Task: estimate the HSE06 on r2SCAN geometries result for a Ga atom (neighbours O at 1.77 and 1.83 Å; H at 1.75 Å; nearest metal Zn at 2.62 Å; 1.63 Å from the defect) with the most spin in its sphere at an O vacancy holding one H (charge 0; as H on metal; the missing O was bonded to 2 Ga and 1 Zn; nearest metals Ga at 1.6 Å, Ga at 1.9 Å, Zn at 2.5 Å, Zn at 3.0 Å and Zn at 3.3 Å) in a-Ga-Zn-O (cation ratio Ga:Zn = 1:1) (remark: a learned potential made the glass; this form is never the stable one in HSE06).
Answer: net s spin on the atom (in its PAW sphere) 0.110 electrons, net p spin on the atom (in its PAW sphere) 0.117 electrons and net d spin on the atom (in its PAW sphere) 0.008 electrons

Q: What does CCSD(T)//ωB97X-D3(BJ) give for the gas-phase ion-pair formation e⁻ + VI2 → VI⁺ + I⁻ + e⁻ (remark: not checked against measurements)?
A: The thermochemical threshold energy at 0 K is 7.63 eV.

Q: What does HSE06 give for Mo_Ge in tetragonal ordered Ge0.25Si0.75 [#115] (alloy with ordered site occupancies)?
A: The distance from the Mo atom to its nearest neighbour, Si (charge 0) is 2.44 Å, the displacement of the Mo atom from the lattice site (charge 0) is 0.06 Å, the distance from the Mo atom to its nearest neighbour, Si (charge -1) is 2.40 Å and the displacement of the Mo atom from the lattice site (charge -1) is 0.03 Å.

Q: What does ωB97M-V/C-PCM//B3LYP-D4 give for the aqueous cleavage of the Si-O bond of Si(OH)3-OGa(OH)2(H2O) (a cluster model of a silicate of Ga) by water (helped by H3PO4) (3 further explicit waters, etchant at 1 mol/L, associative path) (remark: this method missed its lab check; includes the metal's uptake of water; the metal may hold too few waters; forms with a further bridge, which can be much lower, were left out)?
A: The Gibbs energy of the fourth transition state relative to the separated reactants (Si-O breaks, 25 °C) is 61.7 kJ/mol and the Gibbs energy of the product complex relative to the separated reactants (25 °C) is 7.3 kJ/mol.

Q: What does LAK on r2SCAN geometries give for an O atom (bonded to 1 Ga and 3 Zn; 3.82 Å from the defect) at interstitial H (charge -1; as a hydroxyl; nearest metals In at 2.5 Å, In at 2.5 Å, In at 2.8 Å, Zn at 2.8 Å and In at 3.0 Å) in amorphous InGaZnO4 (cooled at 270 K/ps) (remark: such values missed their lab check; a learned potential made the glass; metals trap two of the electrons, and in HSE06 such forms are almost never as stable as charge +1)?
A: The quadrupole coupling C_Q of ¹⁷O is 1.84 MHz.

Task: estimate the scalar-relativistic LDA result for a two-atom system of uncharged Ti and Re in free space (lowest state found, head-on (180° c.m. scattering), c.m. energies) (remark: not checked against measurements).
Answer: distance of closest approach (at 300 eV) 0.835 Å, distance of closest approach (at 1000 eV) 0.623 Å and distance of closest approach (at 3000 eV) 0.4468 Å

Task: estimate the ωB97M(2)//PBE0-D3(BJ) result for the gas-phase reaction RhBr3 + SiH4 → RhHBr2 + SiH3Br (remark: not checked against measurements; a ground state's spin is unsure).
Answer: reaction enthalpy at 298 K -48.0 kJ/mol

Q: What does PBEsol give for AlN in the NaCl (B1) structure containing 8.33% calcium and 8.33% titanium on the metal sites (no applied stress, one SQS realization with cell contents Al40Ca4Ti4N48) (remark: not checked against measurements)?
A: The lattice constant a is 4.139 Å.

Task: estimate the r2SCAN+rVV10 result for the etch step *Sr + *OH + HF(g) → *Sr-F + H2O(g) (HF turning OH into H2O, with its F going to Sr; once the site has reacted with 1 HF) on SrO termination of the clean tetragonal SrTiO3(001) surface (1.21 nm² surface cell) (remark: the saddle covers only a later part of the step).
Answer: zero-point correction to the activation barrier (from the start of the path) 0.00 eV and zero-point correction to the transition-state energy (relative to the separated reactants) 0.08 eV

Task: estimate the PBE0-D3(BJ) result for the gas-phase reaction TiMe4 + H2S → TiMe3(SH) + CH4.
Answer: magnitude of the transition state's imaginary frequency 691 cm-1, S-H distance in the transition state (breaking bond) 1.530 Å, Ti-C distance in the transition state (breaking bond) 2.220 Å, C-H distance in the transition state (forming bond) 1.578 Å and Ti-S distance in the transition state (forming bond) 2.708 Å

Q: What does binary-encounter-Bethe (BEB) theory on Hartree-Fock orbitals with an ωB97M-V threshold give for gaseous SCl (name: sulfur monochloride) (remark: not checked against measurements)?
A: The total electron-impact ionization cross section at 70 eV is 6.54 Å², the total electron-impact ionization cross section at 100 eV is 6.21 Å², the total electron-impact ionization cross section at 200 eV is 4.73 Å², the total electron-impact ionization cross section at 500 eV is 2.68 Å² and the total electron-impact ionization cross section at 1000 eV is 1.60 Å².

Q: What does ωB97M-V/SMD//B3LYP-D4 give for the aqueous cleavage of the In-O bond of In(OH)2(H2O)-OSn(OH)3 (a cluster model of an oxide of In, Ga, Zn or Sn, such as IGZO or ITO) by HF2⁻ (3 extra explicit H2O, [etchant] = 1 M, incoming ligand coordinates to the metal first) (remark: this method missed its lab check; rough, as its top isn't a saddle; the metal has fewer neighbors than in many solids, so may react far more easily than its film; the metal may hold too few waters; ωB97M-V's barriers on metals are below measured ones; forms with a further bridge, which can be much lower, were left out)?
A: The gas-phase electronic part of the Gibbs energy barrier at 25 °C is 10.3 kJ/mol, the continuum solvation part of the Gibbs energy barrier at 25 °C is 26.4 kJ/mol, the zero-point part of the Gibbs energy barrier at 25 °C is -2.9 kJ/mol, the thermal enthalpy part of the Gibbs energy barrier at 25 °C is 0.0 kJ/mol and the entropic (-TΔS) part of the Gibbs energy barrier at 25 °C is -1.0 kJ/mol.

Task: estimate the optB88-vdW//r2SCAN+rVV10 result for the reaction Hf(NMe2)4 → C8H23HfN4* + H* (by C-H scission; Hf(NMe2)4 = tetrakis(dimethylamido)hafnium) at a full inhibitor layer of (dimethylamino)trimethylsilane (bound by SiMe3(NMe2) → SiC5H14N* + ½ H2; 1.9 per nm²), less one molecule per cell, on clean (0001) surface of ruthenium (1.57 nm² supercell) (remark: not checked against measurements; an unconfirmed saddle; the inhibitors move aside, over an unknown barrier).
Answer: transition-state energy (relative to the separated reactants) -1.88 eV and shift of the transition-state energy by the inhibitor (inhibited less uninhibited surface, each at its best site) 0.85 eV

Q: What does HSE06 give for a Si atom (bonded to 3 O at 1.60 to 1.65 Å and 1 Si at 2.37 Å; bonded to the added O; 0.6 Å into the Si from the interface) at a regular Si-Si bond with added H and OH (charge 0; 0.6 Å into the Si from the interface) in a stack of Si(001)–SiO2 interface model 2 (remark: one small model of the interface)?
A: The intrinsic-atomic-orbital (IAO) charge of Si (ground state) is 1.45 e.

Task: estimate the PBEsol result for the band of the symmetric Si-Cl stretch of Cl bonded to Si (one mode per cell) at the reacting site after the step SiH2Cl2(g) → SiHCl2* + H* (at neighbouring atoms of two dimers in one row (bare Ge and bare Ge)) on clean Si(001)-2×1 (2.4 nm² cell) (remark: not checked against measurements; the product may have lower forms).
Answer: infrared intensity (per cell, field normal to the surface) 16 km/mol

Task: estimate the RPBE on r2SCAN geometries result for Rh-site Au at the energy barrier top for 1/6[11-2] shear on (111) in cubic Rh [#225] (remark: not checked against measurements).
Answer: segregation energy (on the site nearest the fault plane, negative if bound) -0.162 eV